HSE06 gives Ca2Au2SeTeF2 (P4mm) a calculated minimum direct band gap of 1.118 eV and a harmonic mean of the directional hole effective masses of 0.746 m_0.
PBEsol gives AlCdSbSe (#160) a volume per atom of 28.5 Å^3/atom.
r²SCAN+SOC gives GaIn3P3Sb (#160) (+3% strain along the [1-100] axis, no transverse cell relaxation) a strain-induced change in total energy of 8.371 meV/atom and a uniaxial stress σ (positive in tension) of 3.311 GPa.
DSH predicts that Li2TlPO4 (I-42m) (-1.5% uniaxial strain along [100], other dimensions held) has a calculated minimum direct band gap of 5.710 eV.
PET-OMat-S (machine-learned potential) gives Bi3AuPt (#11) a bulk elastic modulus of 44 GPa.
r²SCAN+rVV10 predicts that SnScSbTe4 (#160) (-1% strain applied along the [0001] axis) has a strain-induced change in total energy of 0.423 meV/atom and a uniaxial stress σ (positive in tension) of -0.447 GPa.
vdW-DF2 predicts that Ga2NiSe4 (#82) has a formation energy per atom of -0.44 eV atom⁻¹.
r2SCAN predicts that W2VTa (#10) (with the lattice vectors of TaNbW2) has a mean NN distance of 2.766 Å and an average of the 8 shortest interatomic distances from the V site of 2.782 Å.
r2SCAN predicts that Ta2Nb2Au (C2/m) has a formation energy per atom of -0.04 eV atom⁻¹.
PET-OMat-S (machine-learned potential) gives VNb3C2N2 (#25) a lowest zone-centre optic mode frequency (negative when imaginary) of 106.3 cm^-1.
HSE06 gives SiSn (P63mc) a calculated band gap of 0.96 eV.
PBE0+SOC gives PbSnHfBa3O9 (#156) a calculated minimum direct band gap of 3.780 eV.
r2SCAN gives WFr2OCl5 (#107) a lowest zone-centre optic mode frequency (negative when imaginary) of 26.27 cm^-1.
r2SCAN gives Li2SrSnTe3Se (Cm) a formation energy per atom of -1.09 eV atom⁻¹.
LDA predicts that MnScNaCl6 (#149) has a maximum local spin moment of 4.290 μ_B.
LDA (VWN)+SOC gives CuRuMo2 (#65) (with the lattice vectors of Ta2RuCu) a density of states within about 0.2 eV of the Fermi energy of 0.934 states/eV per atom and a mean Fermi speed of 3.472 10⁵ m/s.